Fe3Sb(PO4)4 in Pm was studied in r2SCAN+U, where its volume per atom equals 12.1 Å^3/atom.

Within r2SCAN+U, RbCeCoF6 in Imma is found to have a shortest Co–F distance of 2.02 Å, a shortest Ce–F distance of 2.34 Å and a shortest Rb–F distance of 3.00 Å.

Within r2SCAN+rVV10, NaAg₂ICl₆ in P1, #1 is found to have a mean Bader charge on sodium atoms of 0.88 e, a mean Bader charge on silver atoms of 0.64 e, a mean Bader charge on iodine atoms of 1.08 e and a mean Bader charge on chlorine atoms of -0.54 e.

Within r2SCAN+U, Rb₄U₃NbO₁₂ in Im3̄m, #229 is found to have a largest sphere-integrated spin magnetisation of 0.92 μB.

HfFeAl5 in P4/mmm was studied in r²SCAN, where its magnetic moment equals 0.00 μB/atom.

Within r²SCAN, Ba3Si2 in P43212 is found to have an effective mass of electrons of 2.10 m_0.

Within r²SCAN, Sr₃Mg₇Ga₄ in C2/m, #12 is found to have an elastic tensor component C46 of -0.5 GPa.

Within HSE, C₅H₉NS₂ in P1̄, #2 is found to have a computed E_gap of 4.06 eV.

CaScMg2Pd4 in R-3m was studied in r²SCAN, where its shear modulus of elasticity equals 25.3 GPa, its elastic modulus (E) equals 68.5 GPa, its Poisson ratio (ν) equals 0.35, its calculated density equals 6.49 g/cc, its bulk modulus (K) equals 72.6 GPa and its universal anisotropy factor A_U equals 1.2.

Zr5Si2Bi2 in Cmce was studied in r²SCAN, where its number of 4d electrons per zirconium atom in filled states equals 3.2, its centroid of the occupied Zr 4d PDOS (E_F = 0) equals -2.04 eV, its number of 3p electrons per silicon atom in filled states equals 2.9, its centroid of the occupied Si 3p PDOS (E_F = 0) equals -3.24 eV, its number of 6s electrons per bismuth atom in filled states equals 1.6 and its centroid of the occupied Bi 6s PDOS (E_F = 0) equals -11.54 eV.

Within r²SCAN, SrGeOS₂ in P2₁2₁2₁, #19 is found to have an energy offset between the first and second valence bands of 0.00 eV.

Within r²SCAN, YCo2GeN in Cmcm is found to have a number of 4p electrons per germanium atom in filled states of 3.1, a centroid of the occupied Ge 4p PDOS (E_F = 0) of -3.89 eV, a number of 2p electrons per nitrogen atom in filled states of 4.2 and a centroid of the occupied N 2p PDOS (E_F = 0) of -4.86 eV.